DFT-r2SCAN gives the 13 non-hydroxyl O atoms (those within 4 Å of the defect) at interstitial H (charge +1; as a hydroxyl; nearest metals Zn at 2.3 Å, Ga at 2.6 Å, In at 2.6 Å, In at 2.7 Å and Ga at 2.9 Å) in amorphous multicomponent oxide with In, Ga and Zn cations in a mole ratio of 2:3:1 (remark: not checked against measurements; a learned potential made the glass; without the cell's charged background, about 0.2 eV higher per unit of positive charge) an average O 1s XPS binding-energy shift (initial-state approximation, referenced to the same atoms without the defect) of 0.15 eV.

DFT-r2SCAN predicts that the 10 non-hydroxyl O atoms (those within 4 Å of the defect) at interstitial H (charge -1; as a hydroxyl; nearest metals Ga at 2.6 Å, In at 2.7 Å, In at 2.8 Å, In at 3.0 Å and In at 3.4 Å) in amorphous multicomponent oxide with In, Ga and Zn cations in a mole ratio of 3:2:1 (remark: not checked against measurements; a learned potential made the glass; it may ionize in a larger cell; metals trap two of the electrons, and in HSE06 such forms are almost never as stable as charge +1; without the cell's charged background, about 0.2 eV higher per unit of positive charge) has an average O 1s XPS binding-energy shift (initial-state approximation, referenced to the same atoms without the defect) of -0.12 eV.

DFT-r2SCAN predicts that the 98 O atoms in amorphous multicomponent oxide with In, Ga and Zn cations in a mole ratio of 3:1:1 (no defects, quench #7) (remark: not checked against measurements; a learned potential made the glass) has a mean initial-state ΔE_B(O 1s) for the 11 sites with O–In coordination number 4 (zero at the mean of all O sites) of 0.17 eV, an initial-state ΔBE(O 1s), avg. of the 3 atoms bonded to 1 In + 2 Ga vs. avg. of all O of -0.16 eV, a site-averaged initial-state O 1s core-electron binding energy (CEBE) shift in the 1 In + 1 Ga + 1 Zn coordination environment (6 sites, zero at the mean of all O) of -0.22 eV and a site-averaged initial-state O 1s core-electron binding energy (CEBE) shift in the 1 In + 1 Ga + 2 Zn coordination environment (3 sites, zero at the mean of all O) of 0.15 eV.

DFT-r2SCAN gives the 12 non-hydroxyl O atoms (those within 4 Å of the defect) at interstitial H (charge +1; as a hydroxyl; nearest metals Zn at 2.3 Å, Ga at 2.4 Å, Zn at 2.5 Å, Ga at 2.6 Å and Zn at 3.1 Å) in amorphous In-Ga-Zn oxide (In:Ga:Zn = 1:1:4) (remark: not checked against measurements; a learned potential made the glass; includes a lasting rearrangement of the glass; without the cell's charged background, about 0.2 eV higher per unit of positive charge) an average O 1s XPS binding-energy shift (initial-state approximation, referenced to the same atoms without the defect) of 0.05 eV.

DFT-r2SCAN predicts that the 14 O atoms (those within 4 Å of the defect) at an O vacancy (charge 0; the missing O was bonded to 3 Ga; nearest metals Ga at 1.6 Å, Ga at 1.7 Å, Ga at 1.8 Å, Ga at 3.2 Å and Ga at 3.4 Å) in non-crystalline Ga2O3 (remark: not checked against measurements; a learned potential made the glass) has an average O 1s XPS binding-energy shift (initial-state approximation, referenced to the same atoms without the defect) of -0.01 eV.